DFT results

Formula, Case, Method, Remark, Last normal stress before it first gives way [GPa]
interstitial O at the (11-21)[1-100] symmetric tilt grain boundary in hcp Ti, "1 O per 0.25 nm² of GB, tension ⊥ GB, 0 K, fixed lateral cell, 36-site bicrystal, min. lateral size 5.1 Å, GB–GB distance 13 Å", RPBE, "not checked against measurements; a lower structure of the boundary may exist; the cell's two boundaries interact; the boundary hardly binds this guest, so it's unlikely to reach this coverage", 15.3